DFT results

Within hybrid DFT (HSE06), type III KGdP4O12 is found to have a theoretical VBM–CBM gap of 7.39 eV.
Within DFT (r2SCAN), Hf3Ru2Cu (P4/mmm) is found to have an average QTAIM charge of Hf of 1.51 e, an average QTAIM charge of Ru of -1.65 e and an average QTAIM charge of Cu of -1.22 e.
Ti2NbZn (I4/mmm) was studied in DFT (r2SCAN), where its nearest-neighbour Nb–Zn distance equals 2.80 Å and its dNN(Ti–Ti) equals 2.80 Å.
MnFe2Zn6 (C2/m) was studied in DFT (r2SCAN), where its free-carrier plasma frequency equals 6.07 eV, its RMS Fermi velocity equals 7.70 ×10⁵ m/s, its λ × ρ0 equals 12.1 ×10⁻¹⁶ Ω m², its ωp,min equals 5.67 eV, its largest intraband plasma frequency equals 6.36 eV and its ρλ product along the best axis equals 10.9 ×10⁻¹⁶ Ω m².
CsBe2ScF8 (R-3) was studied in r2SCAN shifted to the HSE06 gap, where its long-wavelength refractive index equals 1.40, its high-frequency dielectric constant equals 1.95, its refractive index at a wavelength of 589 nm equals 1.40, its Δn(λ → ∞) equals 0.002, its birefringence at 589 nm equals 0.002 and its νd equals 99.
Rb2NpPuO6 (Fm-3m) was studied in DFT (r2SCAN), where its nearest-neighbour Np–O distance equals 2.08 Å, its nearest-neighbour Pu–O distance equals 2.23 Å and its nearest-neighbour Rb–O distance equals 3.05 Å.
Ca2PdPt4Ge3 (P-4m2) was studied in DFT (r2SCAN), where its magnitude of e²qQ/h at the Pd site equals 57.4 MHz and its highest Pd NQR frequency equals 17.2 MHz.
Within r2SCAN+rVV10, Hg2Tl6Se2S (C2/m) is found to have a V/N of 30.7 A^3/atom.
Within DFT (r2SCAN), SrCa2Ni9 (R-3m) is found to have a free-carrier plasma frequency of 2.96 eV, an RMS Fermi velocity of 2.67 ×10⁵ m/s, a λ × ρ0 of 17.1 ×10⁻¹⁶ Ω m², an ωp,min of 2.65 eV, a largest intraband plasma frequency of 3.10 eV and a ρλ product along the best axis of 15.9 ×10⁻¹⁶ Ω m².
Within r2SCAN+rVV10, Y8AsP3Te3 (R-3m) is found to have a reflectance dip wavelength of 560 nm and a R_min at the reflectivity dip of 23 %.
Within DFT (r2SCAN), YAsO (Imm2) is found to have a density of electronic states at εF of 0.12 per eV per atom.
Within r2SCAN+U, Na2CdUBr8 (P2/m) is found to have an energy above the hull (EAH) of 42 meV atom⁻¹ and a crystallographic density Dx of 4.40 g cm⁻³.
Within r2SCAN+rVV10, Sr2ScPaS6 (P21/c) is found to have a magnitude of e²qQ/h at the Sc site of 4.66 MHz, a highest Sc NQR frequency of 0.994 MHz, a zz component of the Pa electric-field-gradient tensor in its principal axis system of 6.52 ×10²¹ V/m² and a η of the EFG at Pa of 0.94.
Within DFT (r2SCAN), Hf6MnTe2 (P-62m) is found to have an average spin moment per Mn atom including induced moments of 2.16 μ_B.
Within r2SCAN+rVV10, AgTeSe3 (C2/m) is found to have a zz component of the Ag electric-field-gradient tensor in its principal axis system of 12.5 ×10²¹ V/m², a η of the EFG at Ag of 0.81, a zz component of the Te electric-field-gradient tensor in its principal axis system of -58.0 ×10²¹ V/m² and a η of the EFG at Te of 0.05.
calcium iridate (P6322) was studied in DFT (r2SCAN), where its free-carrier plasma frequency equals 2.72 eV, its RMS Fermi velocity equals 2.99 ×10⁵ m/s, its λ × ρ0 equals 25.1 ×10⁻¹⁶ Ω m², its ωp,min equals 0.57 eV, its largest intraband plasma frequency equals 4.64 eV and its ρλ product along the best axis equals 9.33 ×10⁻¹⁶ Ω m².